Calculated properties

Task: estimate the r2SCAN+D3(BJ) result for Mg$_{3}$ICl$_{5}$ [P31m].
Answer: theoretical minimum vertical band gap 5.587 eV

Task: estimate the rVV10 result for the (100) surface of CrB-type CaSi (slab thickness = 13.5 Å).
Answer: density of states within about 0.2 eV of the Fermi energy 0.505 states/eV per atom